Au3Ca3In in C2/m was studied in DFT-r2SCAN, where its mean Bader atomic volume of calcium equals 15.1 Å³, its mean Bader atomic volume of gold equals 35.3 Å³ and its mean Bader atomic volume of indium equals 25.4 Å³.
Within DFT-r2SCAN, Fe4RhZr in F-43m is found to have a mean Bader atomic volume of zirconium of 13.1 Å³, a mean Bader atomic volume of iron of 12.6 Å³ and a mean Bader atomic volume of rhodium of 18.9 Å³.